First-principles data

According to DFT (PBEsol), Cu3AgSi2S2Se4 (space group P1) has an energy of formation of -0.31 eV per atom.
According to r2SCAN+D3(BJ)-ATM, a sheet of PdBr3 (space group C2/m) (1 layer) has an energy of formation of -0.43 eV per atom.
According to BLYP, IrCo5Ni (space group I4mm) (remark: doubtful: it includes the strain energy of another functional's geometry) has an energy of formation of 0.10 eV per atom.
At the PBEsol+D3(BJ) level, CsSrBr3 (cesium strontium bromide) (space group R3c) (remark: doubtful: it includes the strain energy of another functional's geometry) shows an energy of formation of -2.42 eV per atom.
At the DFT (PBEsol) level, Ni2CuIn2 (space group P3m1) shows an energy of formation of -0.06 eV per atom.
At the SevenNet-l3i5 (machine-learned potential) level, LiLaSn2 (space group Cmcm) shows an energy of formation of -0.64 eV per atom.
According to HSE06 hybrid DFT, ZrTiNbSb (space group I4/mmm) has an energy of formation of -0.42 eV per atom.
According to SG4, Ag2Cu2In (space group R-3m) (remark: doubtful: it includes the strain energy of another functional's geometry) has an energy of formation of 0.16 eV per atom.
At the MACE-MPA-0 (machine-learned potential) level, BaSr3Ir2O9 (space group P-3m1) shows an energy of formation of -1.96 eV per atom.
According to r2SCAN meta-GGA, MgY2CoC (space group P4/mmm) has an energy of formation of -0.25 eV per atom.
According to MACE-MPA-0 (machine-learned potential), TiSnSSe3 (space group Pm) (remark: doubtful: it includes the strain energy of another functional's geometry) has an energy of formation of -0.72 eV per atom.
At the PET-OMat-S (machine-learned potential) level, Hg2ZnCdS4 (space group Cm) shows an energy of formation of -0.41 eV per atom.
According to r2SCAN meta-GGA, Ti3Ni13 (space group P-6m2) (remark: doubtful) has an energy of formation of -0.31 eV per atom.
According to DFT (PBEsol), Ag2HgSiSe2Te2 (space group Aem2) has an energy of formation of -0.14 eV per atom.
At the SCAN+rVV10 level, BaRu2O6 (space group Pbam) (remark: doubtful: it includes the strain energy of another functional's geometry) shows an energy of formation of -1.66 eV per atom.
According to DFT (PBEsol), VGe2 (space group P6222) has an energy of formation of -0.27 eV per atom.
At the r2SCAN+SOC level, Y5RhAu4 (space group P4/mmm) (remark: doubtful: it includes the strain energy of another functional's geometry) shows an energy of formation of -0.94 eV per atom.
At the r2SCAN meta-GGA level, Ba4ZnCd3O4S4 (space group Cm) (remark: doubtful: it includes the strain energy of another functional's geometry) shows an energy of formation of -1.93 eV per atom.
At the optB86b-vdW level, a 2D slab of Hf2PSe2 (space group R-3m) (thickness 1 layer) (remark: doubtful: it includes the strain energy of another functional's geometry) shows an energy of formation of -1.29 eV per atom.
According to r2SCAN meta-GGA, Na3SmBr6 (space group R-3) has an energy of formation of -1.99 eV per atom.
According to r2SCAN meta-GGA, Zr4Pd3PtGe4 (space group Pm) has an energy of formation of -0.99 eV per atom.
At the PBEsol+D3 level, Li2H6SO3 (space group Amm2) (remark: doubtful: it includes the strain energy of another functional's geometry) shows an energy of formation of -1.25 eV per atom.
According to DFT-LDA, Ca4MnCoTa2O12 (space group P-1) (remark: doubtful: it includes the strain energy of another functional's geometry) has an energy of formation of -3.14 eV per atom.
According to DFT (PBEsol), ZrAu2Al (space group Fm-3m) has an energy of formation of -0.59 eV per atom.
At the r2SCAN+SOC level, FrAsH (space group C2/m) (remark: doubtful: it includes the strain energy of another functional's geometry) shows an energy of formation of -0.37 eV per atom.
According to SCAN+rVV10, Cs2TcBr6 (space group Fm-3m) (remark: doubtful: it includes the strain energy of another functional's geometry) has an energy of formation of -1.35 eV per atom.
According to DFT-LDA, Sr2NiCuP2 (space group P-6m2) (remark: doubtful: it includes the strain energy of another functional's geometry) has an energy of formation of -0.89 eV per atom.
At the PET-OMat-S (machine-learned potential) level, NaGaCl4 (sodium tetrachlorogallate) (space group P2_12_12_1) shows an energy of formation of -1.58 eV per atom.
At the SG4 level, Sc3RhGaAl2Sn2 (space group Amm2) (remark: doubtful: it includes the strain energy of another functional's geometry) shows an energy of formation of -0.74 eV per atom.
At the SCAN level, Rh5SiGe2 (space group Pmc2_1) (remark: doubtful: it includes the strain energy of another functional's geometry) shows an energy of formation of -0.61 eV per atom.
According to PET-OMat-S (machine-learned potential), Ti2Si3C5 (space group Cm) has an energy of formation of -0.11 eV per atom.
At the PET-OMat-S (machine-learned potential) level, Ti4Ru5Sn (space group P4/mmm) shows an energy of formation of -0.62 eV per atom.